Relaxed structures from a DFT study of Ge on Sb's site at the Ga core of the 30° Shockley partial in GaSb (F-43m)

They can include metastable forms and reference structures, such as a clean host or a free molecule. Learned potentials proposed many of the starting structures, and made any amorphous part.

The defect in the dipole's cell (Ga288GeSb287, charge -1), relaxed in r2SCAN:
576
Lattice="23.1983 -21.2788 1.0439 21.9976 21.2788 -0.9209 0 0 17.3492" pbc="T T T"
Sb 13.517 10.19 -0.389
Ga 31.078 11.061 -0.314
Sb 18.606 6.641 -0.196
Sb 26.133 6.621 -0.164
Ga 21.119 7.514 -0.162
Ga 28.629 7.499 -0.223
Sb 21.087 10.168 -0.176
Sb 28.594 10.152 -0.227
Ga 23.595 11.047 -0.17
Ga 16.042 11.068 -0.249
Sb 16.066 13.732 -0.226
Ga 26.093 14.587 -0.164
Sb 23.711 3.083 -0.077
Ga 18.674 3.988 -0.125
Ga 26.206 3.968 -0.105
Sb 23.593 13.703 -0.133
Ga 18.592 14.603 -0.144
Sb 26.119 17.243 -0.085
Sb 18.657 17.259 -0.058
Ga 21.177 18.155 -0.027
Sb 14.019 -0.48 0.149
Ga 23.832 0.43 0.052
Ga 16.462 0.453 0.058
Ga 14.037 -3.143 0.304
Ga 29.069 -3.097 0.262
Sb 31.694 -7.497 0.432
Sb 34.233 -3.869 0.427
Ga 11.611 -6.829 0.501
Ga 34.213 -6.551 0.532
Sb 11.628 -4.215 0.508
Sb 9.08 -7.585 0.64
Ga 6.607 -3.132 0.772
Ga 36.783 -3.02 0.922
Sb 6.649 -0.453 0.934
Ga 4.212 0.479 1.046
Sb 44.583 -0.457 1.176
Ga 42.098 0.439 1.223
Sb 4.564 3.121 1.305
Sb 36.94 -0.375 1.36
Ga 7.119 3.991 1.374
Sb 7.178 6.653 1.478
Ga 37.324 4.029 1.595
Sb 37.355 6.674 1.65
Ga 9.715 7.506 1.691
Sb 12.36 3.048 1.831
Sb 34.834 3.208 1.82
Ga 32.367 7.556 1.794
Sb 32.344 10.197 1.825
Ga 12.256 11.107 1.753
Ga 14.867 3.981 1.949
Sb 14.812 6.641 1.863
Sb 29.891 6.63 1.936
Sb 17.311 10.183 1.934
Sb 10.367 -0.674 2.004
Ga 29.956 3.973 2.002
Sb 22.376 6.625 2.016
Ga 17.33 7.524 1.957
Ga 24.879 7.503 2.006
Sb 24.844 10.156 1.995
Ga 27.344 11.034 1.951
Ga 19.828 11.057 1.991
Sb 19.839 13.714 2.028
Sb 27.333 13.686 1.985
Ga 22.35 14.598 2.047
Sb 32.521 -0.438 2.133
Sb 19.944 3.094 2.068
Sb 27.468 3.085 2.066
Ga 22.447 3.971 2.079
Sb 22.4 17.254 2.135
Ga 24.906 18.151 2.112
Sb 25.135 -0.455 2.212
Ga 20.098 0.444 2.243
Ga 27.629 0.431 2.168
Ga 22.755 -17.272 2.345
Sb 17.61 -0.448 2.289
Ga 12.736 0.44 2.262
Sb 20.254 -18.173 2.374
Sb 22.828 -14.615 2.427
Ga 25.337 -13.727 2.439
Ga 22.829 -6.642 2.439
Sb 22.77 -3.987 2.37
Ga 17.754 -3.102 2.395
Ga 25.274 -3.107 2.374
Ga 17.845 -13.718 2.489
Sb 17.851 -11.066 2.519
Sb 25.366 -11.068 2.471
Ga 20.348 -10.181 2.471
Ga 27.881 -10.186 2.518
Sb 20.327 -7.526 2.455
Sb 27.877 -7.527 2.492
Ga 15.314 -6.663 2.536
Sb 15.273 -4.007 2.482
Sb 30.355 -3.978 2.476
Ga 32.868 -3.055 2.525
Ga 30.393 -6.637 2.574
Ga 10.337 -3.263 2.614
Ga 34.824 0.687 2.647
Sb 32.941 -11.093 2.685
Ga 12.851 -10.225 2.66
Sb 12.835 -7.581 2.694
Sb 35.478 -7.494 2.738
Ga 7.827 -6.716 2.826
Sb 7.842 -4.072 2.887
Ga 38.012 -6.644 2.982
Ga 8.11 0.453 2.994
Sb 38.062 -3.986 3.069
Ga 40.611 -3.126 3.166
Sb 3.044 -0.459 3.217
Ga 0.568 0.452 3.28
Sb 40.884 -0.471 3.391
Ga 38.412 0.387 3.477
Sb 8.431 3.07 3.529
Sb 38.535 3.079 3.725
Ga 36.117 7.546 3.84
Ga 10.997 3.888 3.922
Sb 10.995 6.579 3.893
Ga 33.633 4.162 3.981
Sb 33.593 6.77 3.977
Ga 13.515 7.508 4.005
Sb 13.517 10.186 3.951
Ga 31.097 11.049 4.02
Sb 18.599 6.635 4.143
Ga 28.64 7.512 4.111
Sb 28.601 10.164 4.109
Ga 16.041 11.069 4.092
Sb 16.058 13.733 4.125
Sb 16.152 3.094 4.162
Sb 31.213 3.087 4.157
Ga 18.667 3.978 4.217
Ga 26.21 3.967 4.23
Sb 26.145 6.622 4.171
Ga 21.112 7.511 4.177
Sb 21.087 10.167 4.161
Ga 23.596 11.049 4.167
Sb 23.603 13.707 4.203
Ga 18.584 14.601 4.201
Ga 26.108 14.593 4.172
Sb 26.156 17.254 4.249
Ga 31.284 0.405 4.315
Sb 23.717 3.086 4.257
Sb 18.636 17.258 4.297
Ga 21.155 18.152 4.318
Sb 28.811 -0.456 4.394
Sb 21.395 -0.45 4.397
Ga 16.294 0.448 4.428
Ga 23.883 0.435 4.374
Sb 23.992 -18.163 4.508
Ga 26.513 -17.263 4.525
Ga 21.51 -3.103 4.529
Sb 13.792 -0.475 4.544
Ga 19.017 -17.281 4.565
Sb 19.08 -14.621 4.641
Sb 26.591 -14.605 4.612
Ga 21.578 -13.729 4.605
Sb 21.596 -11.07 4.637
Ga 24.102 -10.185 4.636
Sb 24.087 -7.528 4.618
Ga 26.598 -6.65 4.646
Ga 19.075 -6.647 4.625
Sb 19.018 -3.993 4.561
Sb 26.545 -3.995 4.567
Ga 14.01 -3.125 4.645
Ga 29.054 -3.101 4.609
Ga 29.115 -13.723 4.68
Sb 29.155 -11.059 4.702
Ga 16.604 -10.187 4.699
Sb 16.582 -7.536 4.689
Sb 14.121 -11.096 4.792
Ga 31.681 -10.174 4.826
Sb 31.699 -7.498 4.769
Ga 11.548 -6.654 4.848
Sb 34.248 -3.876 4.769
Ga 34.221 -6.559 4.869
Sb 11.523 -3.982 4.861
Sb 9.074 -7.58 4.977
Ga 6.667 -3.144 5.104
Ga 36.821 -3.076 5.247
Sb 6.913 -0.476 5.21
Ga 34.904 0.692 5.162
Ga 4.41 0.452 5.336
Sb 44.505 -0.458 5.551
Ga 42.023 0.444 5.63
Sb 4.59 3.111 5.631
Sb 37.192 -0.46 5.684
Ga 7.133 3.982 5.693
Sb 7.189 6.647 5.803
Ga 37.348 4.049 5.917
Sb 37.364 6.688 5.99
Ga 9.721 7.505 6.022
Sb 34.876 3.19 6.073
Ga 12.256 11.108 6.092
Sb 12.321 3.03 6.188
Sb 14.799 6.625 6.206
Ga 32.36 7.567 6.182
Sb 32.342 10.205 6.184
Ga 14.847 3.958 6.294
Ga 29.946 3.978 6.306
Sb 29.885 6.634 6.276
Ga 17.321 7.514 6.296
Ga 24.882 7.501 6.339
Sb 17.307 10.175 6.272
Sb 24.843 10.154 6.33
Ga 27.343 11.03 6.29
Ga 19.827 11.05 6.327
Sb 27.327 13.68 6.329
Sb 32.754 -0.379 6.417
Sb 19.95 3.094 6.403
Sb 27.461 3.085 6.408
Ga 22.452 3.971 6.415
Sb 22.379 6.625 6.351
Sb 19.843 13.708 6.363
Ga 22.354 14.596 6.379
Ga 24.915 18.156 6.436
Ga 20.126 0.444 6.539
Sb 22.408 17.254 6.462
Sb 17.645 -0.453 6.559
Sb 25.099 -0.458 6.579
Ga 27.579 0.431 6.555
Sb 20.241 -18.169 6.724
Ga 22.748 -17.269 6.69
Sb 22.767 -3.989 6.713
Ga 17.757 -3.107 6.719
Ga 25.269 -3.109 6.716
Sb 22.823 -14.612 6.768
Ga 17.854 -13.712 6.826
Ga 25.332 -13.718 6.78
Sb 25.367 -11.06 6.809
Ga 20.35 -10.179 6.812
Sb 20.325 -7.525 6.799
Sb 27.887 -7.516 6.829
Ga 22.826 -6.643 6.781
Sb 15.276 -4.013 6.801
Sb 30.379 -3.955 6.809
Ga 12.568 0.424 6.763
Sb 17.853 -11.061 6.86
Ga 27.884 -10.177 6.859
Ga 15.32 -6.667 6.86
Ga 30.407 -6.62 6.91
Ga 32.898 -3.015 6.859
Sb 32.943 -11.094 7.021
Ga 12.853 -10.232 6.961
Sb 12.84 -7.589 6.957
Sb 35.472 -7.493 7.084
Ga 10.306 -3.259 7.139
Ga 7.821 -6.728 7.171
Ga 38.003 -6.641 7.337
Sb 7.818 -4.087 7.26
Sb 38.04 -3.98 7.446
Ga 40.585 -3.114 7.522
Sb 3.1 -0.451 7.48
Ga 7.937 0.48 7.498
Ga 0.62 0.453 7.565
Sb 10.29 -0.666 7.751
Sb 40.764 -0.451 7.795
Sb 8.391 3.093 7.886
Ga 38.272 0.47 7.96
Sb 38.507 3.133 8.089
Sb 10.984 6.587 8.235
Ga 36.113 7.554 8.183
Ga 10.975 3.901 8.272
Ga 33.653 3.996 8.303
Sb 33.629 6.656 8.304
Ga 13.509 7.511 8.344
Sb 13.516 10.189 8.289
Sb 28.595 10.151 8.448
Ga 16.042 11.068 8.43
Ga 31.079 11.06 8.361
Sb 16.171 3.091 8.498
Sb 31.182 3.114 8.486
Ga 18.674 3.987 8.55
Sb 18.606 6.641 8.479
Sb 26.133 6.621 8.511
Ga 21.119 7.514 8.513
Ga 28.63 7.499 8.453
Sb 21.087 10.168 8.5
Ga 23.595 11.047 8.504
Sb 16.065 13.732 8.465
Sb 23.593 13.703 8.542
Ga 18.591 14.602 8.532
Ga 26.093 14.587 8.51
Ga 31.418 0.47 8.569
Sb 23.712 3.083 8.598
Ga 26.207 3.967 8.571
Sb 26.119 17.243 8.59
Sb 18.652 17.258 8.626
Ga 21.173 18.154 8.649
Sb 21.342 -0.45 8.748
Sb 28.92 -0.447 8.693
Ga 23.833 0.43 8.729
Ga 16.462 0.452 8.733
Sb 24.004 -18.163 8.839
Sb 14.019 -0.48 8.824
Ga 19.012 -17.276 8.918
Ga 26.524 -17.265 8.851
Sb 26.597 -14.607 8.941
Ga 21.575 -13.727 8.947
Sb 19.003 -3.989 8.901
Sb 26.557 -3.985 8.902
Ga 21.497 -3.103 8.868
Ga 29.07 -3.096 8.942
Sb 19.075 -14.616 8.985
Ga 29.123 -13.733 9.01
Sb 21.6 -11.069 8.976
Sb 29.157 -11.066 9.037
Ga 16.593 -10.19 9.038
Ga 24.106 -10.181 8.976
Sb 16.566 -7.536 9.03
Sb 24.096 -7.524 8.955
Ga 19.06 -6.644 8.965
Ga 26.607 -6.642 8.982
Ga 14.037 -3.144 8.979
Sb 14.097 -11.073 9.132
Sb 31.694 -7.498 9.11
Sb 34.231 -3.869 9.117
Ga 31.68 -10.174 9.162
Ga 11.611 -6.83 9.174
Ga 34.212 -6.552 9.213
Sb 11.628 -4.215 9.182
Sb 9.08 -7.586 9.315
Ga 6.607 -3.132 9.447
Ga 36.782 -3.025 9.62
Sb 6.649 -0.453 9.608
Ga 4.211 0.48 9.72
Sb 44.583 -0.458 9.859
Ga 42.101 0.44 9.934
Sb 4.564 3.122 9.979
Ga 7.119 3.992 10.049
Sb 36.963 -0.395 10.114
Sb 7.178 6.654 10.153
Ga 37.323 4.037 10.312
Sb 37.355 6.68 10.334
Ga 9.715 7.508 10.366
Ga 12.256 11.112 10.429
Sb 12.36 3.048 10.506
Sb 34.838 3.197 10.503
Sb 14.812 6.641 10.538
Ga 32.368 7.554 10.474
Sb 32.344 10.195 10.5
Ga 14.867 3.981 10.624
Sb 29.891 6.63 10.611
Ga 17.331 7.524 10.632
Sb 17.311 10.183 10.612
Ga 27.344 11.034 10.625
Sb 10.367 -0.674 10.678
Sb 19.944 3.093 10.743
Sb 27.468 3.085 10.742
Ga 29.955 3.973 10.682
Sb 22.376 6.625 10.691
Ga 24.879 7.503 10.681
Sb 24.844 10.156 10.669
Ga 19.828 11.058 10.665
Sb 19.839 13.715 10.704
Sb 27.333 13.686 10.659
Ga 22.35 14.597 10.721
Sb 32.539 -0.434 10.817
Ga 27.633 0.431 10.849
Ga 22.447 3.971 10.754
Sb 22.4 17.254 10.81
Ga 24.905 18.151 10.787
Sb 25.138 -0.454 10.888
Ga 12.735 0.44 10.936
Ga 20.098 0.444 10.918
Ga 22.756 -17.271 11.024
Sb 22.771 -3.987 11.045
Ga 25.275 -3.107 11.05
Sb 17.61 -0.448 10.963
Sb 20.254 -18.171 11.061
Sb 22.829 -14.614 11.104
Ga 25.338 -13.726 11.115
Sb 25.367 -11.067 11.147
Ga 20.349 -10.179 11.147
Sb 20.328 -7.525 11.13
Ga 22.829 -6.641 11.114
Ga 17.754 -3.102 11.07
Ga 17.846 -13.715 11.171
Sb 17.852 -11.064 11.195
Ga 27.881 -10.184 11.194
Sb 27.878 -7.525 11.167
Ga 15.314 -6.663 11.21
Sb 15.273 -4.008 11.156
Sb 30.36 -3.974 11.153
Ga 32.875 -3.051 11.226
Ga 12.851 -10.225 11.334
Ga 30.394 -6.632 11.252
Ga 10.337 -3.263 11.288
Sb 32.942 -11.091 11.36
Sb 12.835 -7.581 11.367
Sb 35.478 -7.488 11.419
Ga 34.836 0.69 11.386
Ga 7.827 -6.716 11.501
Sb 7.841 -4.072 11.561
Ga 38.008 -6.622 11.668
Ga 8.11 0.454 11.667
Sb 38.044 -3.965 11.785
Ga 40.598 -3.117 11.844
Sb 3.048 -0.459 11.893
Ga 0.572 0.452 11.96
Sb 40.853 -0.463 12.081
Sb 8.431 3.07 12.203
Ga 38.353 0.328 12.331
Sb 38.533 3.052 12.422
Ga 36.114 7.554 12.52
Ga 10.997 3.89 12.597
Sb 10.995 6.581 12.568
Sb 13.517 10.189 12.626
Ga 33.639 4.152 12.663
Sb 33.595 6.764 12.654
Ga 13.515 7.511 12.68
Ga 31.097 11.049 12.695
Sb 16.152 3.094 12.836
Sb 31.215 3.087 12.834
Sb 18.599 6.634 12.818
Sb 26.145 6.623 12.846
Ga 28.64 7.513 12.786
Sb 21.088 10.167 12.836
Sb 28.601 10.164 12.783
Ga 23.596 11.049 12.841
Ga 16.04 11.074 12.768
Sb 16.057 13.739 12.801
Ga 26.108 14.593 12.846
Sb 23.717 3.086 12.932
Ga 18.667 3.978 12.891
Ga 26.21 3.967 12.905
Ga 21.113 7.511 12.852
Sb 23.604 13.707 12.877
Ga 18.582 14.607 12.876
Sb 26.156 17.253 12.923
Ga 23.883 0.435 13.048
Ga 31.301 0.406 12.998
Sb 18.633 17.261 12.971
Ga 21.152 18.151 12.992
Sb 28.823 -0.455 13.071
Sb 21.396 -0.449 13.072
Ga 16.294 0.448 13.102
Sb 23.994 -18.163 13.185
Ga 26.514 -17.262 13.2
Sb 19.019 -3.992 13.236
Sb 26.546 -3.994 13.241
Ga 21.51 -3.102 13.204
Sb 13.792 -0.475 13.218
Ga 19.002 -17.284 13.251
Sb 19.079 -14.623 13.32
Sb 26.592 -14.604 13.288
Ga 21.576 -13.729 13.282
Sb 21.596 -11.07 13.313
Ga 24.101 -10.184 13.311
Sb 24.088 -7.528 13.293
Ga 19.075 -6.645 13.3
Ga 26.598 -6.649 13.32
Ga 14.01 -3.125 13.319
Ga 29.055 -3.1 13.284
Ga 29.116 -13.72 13.354
Sb 29.157 -11.055 13.377
Ga 16.604 -10.185 13.375
Sb 16.582 -7.535 13.364
Sb 31.706 -7.488 13.444
Sb 34.29 -3.844 13.445
Sb 14.119 -11.09 13.468
Ga 31.683 -10.165 13.5
Ga 11.548 -6.654 13.521
Ga 34.225 -6.526 13.543
Sb 11.523 -3.982 13.535
Sb 9.074 -7.58 13.652
Ga 6.667 -3.144 13.778
Ga 36.848 -2.866 13.938
Sb 6.916 -0.477 13.885
Ga 35.034 0.633 13.903
Ga 4.414 0.452 14.011
Sb 44.509 -0.46 14.227
Ge 37.158 -0.44 14.344
Ga 42.024 0.429 14.305
Sb 4.592 3.111 14.305
Ga 7.134 3.984 14.367
Sb 7.19 6.649 14.477
Ga 37.349 4.059 14.594
Sb 34.887 3.166 14.741
Sb 37.362 6.695 14.666
Ga 9.722 7.508 14.696
Ga 12.256 11.117 14.764
Sb 12.321 3.03 14.862
Sb 14.799 6.625 14.88
Ga 32.36 7.566 14.855
Sb 17.308 10.174 14.944
Sb 32.342 10.204 14.859
Ga 14.847 3.958 14.969
Ga 29.946 3.978 14.98
Sb 22.379 6.625 15.025
Sb 29.885 6.635 14.95
Ga 17.321 7.514 14.97
Ga 24.882 7.501 15.013
Sb 24.843 10.155 15.005
Ga 27.342 11.03 14.964
Ga 19.827 11.051 15.001
Sb 19.843 13.709 15.035
Sb 27.327 13.681 15.003
Sb 32.785 -0.366 15.092
Sb 19.95 3.094 15.078
Sb 27.461 3.085 15.082
Ga 22.451 3.972 15.09
Ga 22.354 14.596 15.054
Sb 22.409 17.253 15.135
Ga 24.915 18.156 15.11
Sb 17.645 -0.453 15.234
Ga 20.125 0.444 15.213
Ga 27.581 0.431 15.225
Sb 25.1 -0.458 15.253
Sb 20.242 -18.179 15.398
Ga 22.744 -17.271 15.365
Sb 22.823 -14.613 15.443
Sb 22.767 -3.988 15.388
Ga 17.757 -3.106 15.394
Ga 25.269 -3.109 15.39
Ga 12.568 0.424 15.438
Ga 17.852 -13.709 15.501
Ga 25.332 -13.718 15.455
Sb 17.854 -11.059 15.535
Sb 25.367 -11.06 15.484
Ga 20.35 -10.177 15.487
Ga 27.884 -10.176 15.533
Sb 20.326 -7.524 15.474
Sb 27.887 -7.515 15.503
Ga 15.32 -6.666 15.535
Ga 22.826 -6.643 15.456
Sb 15.276 -4.012 15.476
Sb 30.383 -3.954 15.482
Ga 32.898 -3.004 15.513
Ga 12.851 -10.228 15.636
Sb 12.839 -7.587 15.632
Ga 30.407 -6.617 15.581
Sb 32.945 -11.09 15.695
Sb 35.475 -7.484 15.751
Ga 7.821 -6.728 15.845
Ga 10.307 -3.259 15.814
Sb 7.818 -4.087 15.934
Ga 38.001 -6.61 16.004
Sb 38.038 -3.949 16.092
Ga 40.584 -3.101 16.194
Sb 3.105 -0.452 16.154
Ga 0.626 0.452 16.236
Ga 7.937 0.48 16.174
Sb 10.29 -0.666 16.427
Ga 38.178 0.407 16.431
Sb 40.726 -0.441 16.455
Sb 8.392 3.093 16.56
Sb 38.499 3.08 16.739
Ga 10.975 3.901 16.946
Sb 10.984 6.588 16.909
Ga 36.111 7.56 16.854
Ga 33.657 3.992 16.955
Sb 33.629 6.654 16.976
Ga 13.509 7.512 17.017
Ga 31.417 0.468 17.221
Sb 16.171 3.091 17.172
Sb 31.185 3.115 17.157
Sb 21.341 -0.45 17.423
Sb 28.918 -0.447 17.364
Sb 24.006 -18.164 17.511
Ga 26.525 -17.265 17.525
Ga 21.497 -3.102 17.542
Ga 18.992 -17.29 17.583
Sb 26.597 -14.607 17.615
Ga 21.57 -13.732 17.62
Sb 21.598 -11.073 17.65
Ga 24.104 -10.183 17.65
Sb 24.095 -7.526 17.629
Ga 19.06 -6.644 17.64
Sb 19.003 -3.988 17.576
Sb 26.556 -3.986 17.576
Sb 19.071 -14.627 17.656
Ga 29.123 -13.733 17.684
Sb 29.157 -11.066 17.711
Ga 16.592 -10.188 17.712
Sb 16.566 -7.535 17.705
Ga 26.606 -6.643 17.655
Sb 14.095 -11.068 17.807
Ga 31.68 -10.174 17.835
